Compound & Space group & Functional & Donor level depth E$_C$ − E$_D$ (hydrogenic model) [meV] & Hydrogenic donor radius [Å] & Static dielectric constant for point-charge screening \\
\hline
ZnAl2S4 & I-4 & r2SCAN+rVV10 & 136.0 & 7.1 & 7.4 \\
tetragonal Ga2 S2 Te1 & I4$_1$md, No. 109 & r2SCAN & 95.7 & 9.1 & 8.4 \\
tetragonal Ba2 N2 Zn1 & I4/mmm, No. 139 & r2SCAN & 21.7 & 11.3 & 28.3 \\
orthorhombic Cd1 Cu2 S4 Si1 & Pmn2$_1$, No. 31 & r2SCAN & 39.6 & 19.8 & 9.2 \\
tetragonal In2 Se4 Te1 & I4/m, No. 87 & r2SCAN+rVV10 & 11.1 & 36.9 & 17.6 \\
monoclinic S2 Se1 Zn3 & Cc, No. 9 & r2SCAN & 31.7 & 25.4 & 8.9 \\
tetragonal B1 Cu2 In1 S4 & I-4, No. 82 & r2SCAN & 31.1 & 22.5 & 10.3 \\
monoclinic Cs3 In1 O3 & C2/m, No. 12 & r2SCAN & 60.4 & 9.9 & 13.2 \\
orthorhombic ordered Mg$_{0.5}$Zn$_{0.5}$S & Pna2$_1$, No. 33 & r2SCAN & 70.0 & 14.0 & 7.4 \\
monoclinic Se2 Te1 Zn3 & Cc, No. 9 & r2SCAN+rVV10 & 17.7 & 41.3 & 9.8 \\